Simulation summary

Formula & Space group & System & Functional & Remark & Result \\
\hline
Zr$_3$Al$_3$C$_5$ & P6$_3$/mmc, hexagonal & dilute point defect O$_\text{C}$ & r2SCAN meta-GGA & - & solution energy E$_{sol}$ at solute saturation 1.19 eV; solute-induced volume change -1.3 Å³ per solute atom \\
tetragonal dimolybdenum nitride & - & dilute point defect Hf$_\text{Mo}$ & r2SCAN meta-GGA & - & solution energy E$_{sol}$ at solute saturation 1.01 eV; solute-induced volume change 3.8 Å³ per solute atom \\
Y$_5$Pd$_2$In$_4$ & Pbam, orthorhombic & dilute limit of Cu doping & r2SCAN meta-GGA & it replaces Pd & solution energy E$_{sol}$ at solute saturation 0.20 eV; solute-induced volume change -1.6 Å³ per solute atom \\
La$_3$V$_2$N$_6$ & I4/mmm, tetragonal & dilute point defect O$_\text{N}$ & r2SCAN meta-GGA & - & solution energy E$_{sol}$ at solute saturation 0.33 eV; solute-induced volume change -0.1 Å³ per solute atom \\
L12 Ni$_3$Pt & Pm$\bar{3}$m, cubic & dilute limit of Ta doping & r2SCAN meta-GGA & it replaces Ni & solution energy E$_{sol}$ at solute saturation 0.71 eV; solute-induced volume change 6.8 Å³ per solute atom; μ$_{solute}$ -0.1 μ_B \\
Mo2C & P-31m & dilute W solute & r2SCAN meta-GGA & it replaces Mo & solution energy E$_{sol}$ at solute saturation 0.15 eV; solute-induced volume change 0.1 Å³ per solute atom \\
L12 Pt$_3$Ag & Pm$\bar{3}$m, cubic & dilute limit of Bi doping & r2SCAN meta-GGA & it replaces Ag & solution energy E$_{sol}$ at solute saturation 0.53 eV; solute-induced volume change 8.0 Å³ per solute atom \\
tungsten digermanide (WGe$_2$) & I4/mmm, tetragonal & dilute limit of P doping & r2SCAN meta-GGA & it replaces Ge & solution energy E$_{sol}$ at solute saturation 0.67 eV; solute-induced volume change -2.1 Å³ per solute atom \\
Ba$_2$Mn$_3$Sb$_2$O$_2$ & I4/mmm, tetragonal & dilute limit of Co doping & r2SCAN meta-GGA & it replaces Mn & solution energy E$_{sol}$ at solute saturation 1.26 eV; solute-induced volume change -9.7 Å³ per solute atom; μ$_{solute}$ 1.8 μ_B \\
theta-copper dialuminide & - & dilute limit of Mn doping & r2SCAN meta-GGA & it replaces Cu & solution energy E$_{sol}$ at solute saturation 0.85 eV; solute-induced volume change 3.1 Å³ per solute atom; μ$_{solute}$ 2.8 μ_B \\
Mo2Ga2C & P63/mmc & dilute B solute on C's site & r2SCAN meta-GGA & - & solution energy E$_{sol}$ at solute saturation 0.33 eV; solute-induced volume change -1.7 Å³ per solute atom \\
Pt$_5$InP & P4/mmm, tetragonal & dilute point defect F$_\text{P}$ & r2SCAN meta-GGA & - & solution energy E$_{sol}$ at solute saturation 4.30 eV; solute-induced volume change 2.2 Å³ per solute atom \\